Simulation summary

V1 Zn1 Zr2 [No. 123] by rSCAN → calculated band gap 0.0 eV